Computed values

At the r2SCAN+rVV10 level, tricarbonyl(trimethylenemethane)ruthenium adsorbed on a full inhibitor layer of butanethiol (bound by BuSH → C4H9* + S* + ½ H2; 2.7 per nm²), less one molecule per cell, on W(110) (clean surface) (1.48 nm² supercell) (remark: the inhibitors move aside, over an unknown barrier) shows a nearest-neighbor distance from the molecule's Ru to surface W of 2.72 Å, a nearest-neighbor distance from the molecule's C to surface W of 1.98 Å, a height of the precursor Ru atom above the topmost heavy atom of the undisturbed layer of -2.0 Å and a net Bader charge on the adsorbed molecule of -2.58 e.
According to r2SCAN+rVV10, bis(ethylcyclopentadienyl)ruthenium adsorbed on bare WC(0001), ending in W (0.88 nm² supercell) (remark: crowded by its periodic images; the adsorbed molecule has a nearly broken bond) has a nearest-neighbor distance from the molecule's Ru to surface W of 2.64 Å, a nearest-neighbor distance from the molecule's C to surface W of 2.20 Å, a maximum Ru-C bond strain in the molecule on adsorption of 48 % and a net Bader charge on the adsorbed molecule of -2.18 e.